Calculated properties

r²SCAN+U+rVV10 predicts that VSiF<sub>7</sub> (P-3) (remark: the magnetic order is undecided) has a net magnetic moment μ of 0.22 Bohr magnetons per atom.
r2SCAN predicts that Sc<sub>4</sub>CS<sub>3</sub> (C2/m) has a net magnetic moment μ of 0.00 Bohr magnetons per atom.
r²SCAN+rVV10 predicts that Cu<sub>3</sub>AgPO<sub>2</sub> (P1) has a formation energy per atom of -0.80 eV/atom.
r²SCAN+U predicts that NiHf<sub>2</sub>O<sub>6</sub> (P-1) has a theoretical density of 7.90 g/cm³ and an energy relative to the most stable decomposition products of 151 meV atom⁻¹.
r²SCAN+rVV10 predicts that Bi2PdHfSe6 (P1) has a formation energy per atom of -0.65 eV/atom.
HSEsol predicts that KAlGe (Pnma) has a cell volume per atom of 22.5 Å3/atom.
r2SCAN predicts that MgInSi (P-1) has a formation energy per atom of -0.05 eV/atom.
HSE06 gives Al<sub>2</sub>(CN<sub>2</sub>)<sub>3</sub> (R-3c) a theoretical E<sub>g</sub> (direct) of 4.21 eV.
r²SCAN+rVV10 gives La<sub>2</sub>CoSb<sub>3</sub> (P4/nmm) (remark: the magnetic order is undecided) a net magnetic moment μ of 0.18 Bohr magnetons per atom.
r²SCAN+rVV10 predicts that Mo<sub>5</sub>P<sub>3</sub> (Pmm2) has a cell volume per atom of 14.6 Å3/atom.
r2SCAN gives monoclinic CaCeMnFeO6 (P21) a formation energy per atom of -2.72 eV/atom.
r²SCAN+rVV10 predicts that ZnFeAl<sub>2</sub>Te<sub>6</sub> (P2) has a largest site-resolved magnetic moment of 3.33 μB, an absolute value of the spin polarization at E<sub>F</sub> of 9 % and a FM stabilisation energy against the most favourable competing order of -101 meV per magnetic atom.
r2SCAN predicts that TaMnAl (Cmcm) has a cell volume per atom of 15.0 Å3/atom.
r2SCAN gives Be4NiO5 (Pmn21) a cell volume per atom of 7.4 Å3/atom.
PBEsol predicts that Ti<sub>4</sub>CoC<sub>4</sub> (P4/nmm) (remark: the magnetic order is undecided) has a largest site-resolved magnetic moment of 1.41 μB, a magnetisation μ<sub>0M</sub> of 0.19 T, an absolute value of the spin polarization at E<sub>F</sub> of 18 % and a FM stabilisation energy against the most favourable competing order of 1 meV per magnetic atom.
PBEsol+DMFT at 600 K with a fixed double counting, paramagnetic predicts that Mn2FeN2 (I4/mmm) (double counting: fixed, bands: pbesol, kelvin: 600) has a theoretical paramagnetic-phase band gap from dynamical mean-field theory of 0.0 eV, a largest persistent on-site moment along one axis in the paramagnetic DMFT solution of 3.46 μB and a maximum DMFT instantaneous local moment √⟨m_z²⟩ of 3.69 μB.
SCAN gives Be<sub>4</sub>SiP<sub>4</sub> (P-42m) a theoretical E<sub>g</sub> (direct) of 0.80 eV.
r2SCAN gives CrNiSi<sub>2</sub> (R3) a cell volume per atom of 11.6 Å3/atom.
r²SCAN+U predicts that Li<sub>3</sub>Ni<sub>2</sub>RuO<sub>6</sub> (Fddd) has a theoretical E<sub>g</sub> (direct) of 1.28 eV.
r2SCAN predicts that the (20-21) surface of Y2BO3N (P3m1) (remark: may be polar) has a specific surface energy of 1.26 J/m².
derived from diffusion Monte Carlo on cohesion (with LDA's fixed nodes) and from the RPA on formation and cohesion (on r²SCAN's orbitals) predicts that MgB2C3 (C2/c) has a RPA underestimate of E<sub>coh</sub> of 0.39 eV/atom.
r2SCAN predicts that the (0001) surface of InSnTe (R-3m) has a specific surface energy of 0.03 J/m².
r²SCAN+U gives MnFeF5 (Immm) a largest site-resolved magnetic moment of 4.11 μB and a FM stabilisation energy against the most favourable competing order of -90.9 meV per magnetic atom.
r²SCAN+rVV10 predicts that Sc<sub>2</sub>Au<sub>3</sub>P<sub>4</sub> (P2<sub>1</sub>/c) has a cell volume per atom of 19.9 Å3/atom.
r²SCAN+rVV10 gives Cu<sub>2</sub>SnO<sub>5</sub> (P1) a net magnetic moment μ of 0.09 Bohr magnetons per atom.
r2SCAN predicts that FeRu (P6<sub>3</sub>/mmc) has a K<sub>0</sub> of 224 GPa.
r2SCAN predicts that Ca<sub>3</sub>Sc (Pbcm) has a cell volume per atom of 38.4 Å3/atom.
r²SCAN+U+rVV10 predicts that MnBr<sub>2</sub> (R-3) (remark: the magnetic order is undecided) has a net magnetic moment μ of 0.56 Bohr magnetons per atom.
r2SCAN predicts that MnZrGeN<sub>3</sub> (C2) has a theoretical density of 5.97 g/cm³, an energy relative to the most stable decomposition products of 84 meV atom⁻¹, a cohesion energy of 5.39 eV/atom and a N(E<sub>F</sub>) of 0.11 per eV per atom.
r2SCAN predicts that SrCuO<sub>2</sub> (Cmcm) has a largest site-resolved magnetic moment of 0.50 μB, a magnetisation μ<sub>0M</sub> of 0.00 T and a FM stabilisation energy against the most favourable competing order of -87 meV per magnetic atom.
r2SCAN predicts that Ti<sub>3</sub>CrO (Pm-3m) has a net magnetic moment μ of 0.44 Bohr magnetons per atom.
r2SCAN gives Ca<sub>2</sub>NF (R-3m) a K<sub>0</sub> of 75 GPa.